When melt-quenched amorphous Ge43Sb5Te44S8 is calculated with r²SCAN with HSE06's shift (remark: a learned potential made the glass; this method failed a lab check: Tauc gap, between like materials), the calculated optical band gap (Tauc) is 0.421 eV.
We ran DFT-r2SCAN on melt-quenched amorphous (HfO2)0.864(Ta2O5)0.136 (remark: a learned potential made the glass) and found that its static dielectric constant ε_0 is 20.4.
When amorphous Sb40Se31Te29 is calculated with r²SCAN with HSE06's shift (remark: a learned potential made the glass), the optical constant n at 1550 nm is 4.249.
When melt-quenched amorphous (SnO2)0.419(In2O3)0.203(Ga2O3)0.149(WO3)0.23 is calculated with DFT-r2SCAN (remark: a learned potential made the glass), the static dielectric constant ε_0 is 14.1.
We ran a learned potential on melt-quenched amorphous Si0.84Sr0.16O1.271N0.38 and found that its density is 2.848 g cm⁻³, its number of atoms per unit volume is 71.89 atoms/nm³ and its average coordination number of the cations is 4.456.
When melt-quenched amorphous Ge21Te17.4S61.6 is calculated with r²SCAN+D3 (remark: a learned potential made the glass), the E_form is -0.134 eV per atom.
When amorphous Hf74Sc19Zr7 oxynitride with 38% N is calculated with r²SCAN+rVV10 (remark: a learned potential made the glass), the density is 8.527 g cm⁻³, the Young modulus is 156 GPa, the average coordination number of the cations is 5.84, the avg. bond length is 2.124 angstrom and the E_form is -2.94 eV per atom.
We ran DFT-r2SCAN on amorphous Fe52Co30Hf18 (remark: a learned potential made the glass) and found that its density is 9.896 g cm⁻³, its mean coordination number (MCN) is 12.6, its avg. bond length is 2.665 angstrom and its E_form is -0.0187 eV per atom.